Simulation summary

HSE06-D3(BJ)//r²SCAN+rVV10 predicts that the reaction [C4H9S]* + Ru(EtCp)2 → EtCp* + [C4H9S]Ru(EtCp) (Ru(EtCp)2 = bis(ethylcyclopentadienyl)ruthenium) at a full inhibitor layer of butanethiol (bound by BuSH + OH* → C4H9S* + H2O; 5.7 per nm²), less one molecule per cell, on wurtzite CoO(0001) with 5.7 bridging OH per nm² (a model of native cobalt oxide) (simulation cell cross-section 1.40 nm²) (remark: not checked against measurements; from a constrained structure, not a true saddle) has an apparent barrier (transition state vs. separated reactants) of 6.49 eV and an energy barrier with respect to the adsorbed state of 7.08 eV.

r²SCAN+rVV10 gives the reaction Hf(NMe2)4 → C8H23HfN4* + H* (by C-H scission; Hf(NMe2)4 = tetrakis(dimethylamido)hafnium) at a full inhibitor layer of hexafluoroacetylacetone (enol) (bound by Hhfac → C5HO2F6* + ½ H2; 2.5 per nm²), less one molecule per cell, on Ru (0001), bare (simulation cell cross-section 1.57 nm²) (remark: not checked against measurements) an apparent barrier (transition state vs. separated reactants) of -1.54 eV, an energy barrier with respect to the adsorbed state of 0.18 eV, a ΔE$_{TS}$, inhibited minus uninhibited surface, each at its best site of 2.03 eV and a final-state energy with products adsorbed, relative to reactants at infinite separation of -1.95 eV.